When the (001) facet of orthorhombic TaPd2 (space group Immm) is calculated with DFT (r2SCAN), the electron work function is 4.8 eV.
When the (211) facet of cubic Ti2ReOs (space group Fm-3m) is calculated with r2SCAN+rVV10, the electron work function is 4.2 eV.
When the (001) facet of orthorhombic MnCoAl5 (space group Cmcm) is calculated with DFT (r2SCAN), the electron work function is 3.9 eV.
We ran DFT (r2SCAN) on the (121) surface of NbNi4 (space group Imma) (no spin) and found that its electron work function is 4.8 eV.
When the (131) facet of orthorhombic ZrGa (space group Cmcm) is calculated with DFT (r2SCAN), the electron work function is 3.8 eV.
We ran DFT (r2SCAN) on the (130) facet of tetragonal Sc4O5 (space group I4/m) and found that its electron work function is 2.2 eV.
When the (101) facet of tetragonal Rh2CdGe (space group P4/mmm) is calculated with DFT (r2SCAN), the electron work function is 4.5 eV.
We ran r2SCAN+rVV10 on the (110) surface of Li2BaAs (space group P4/nmm) and found that its electron work function is 2.3 eV.
We ran DFT (r2SCAN) on the (0001) facet of hexagonal CaNi2Al (space group P63/mmc) (nonmagnetic calculation) and found that its electron work function is 2.1 eV.
When the (131) facet of orthorhombic Nb7B6C3 (space group Cmmm) is calculated with DFT (r2SCAN), the electron work function is 4.0 eV.
When the (01-15) facet of rhombohedral Nb4Ru (space group R-3m) is calculated with DFT (r2SCAN), the electron work function is 4.4 eV.
We ran r2SCAN+rVV10 on the (111) surface of Zr2CoP (space group P21/m) and found that its electron work function is 4.0 eV.